Task: estimate the DFT-r2SCAN result for GdPt2Ge2 (P21/c).
Answer: average volume per atom 19 Å³/atom

Task: estimate the DFT-r2SCAN result for K2PdO2 (Immm).
Answer: shear modulus 21 GPa and E 57 GPa

Task: estimate the DFT-r2SCAN result for K2CoH7 (Cm) (treated as non-magnetic).
Answer: formation energy from the elements -0.2 eV atom⁻¹

Task: estimate the DFT-HSE06 result for CuMn2(HAsO4)2(OH)2 (P21/c).
Answer: theoretical direct band gap 2.66 eV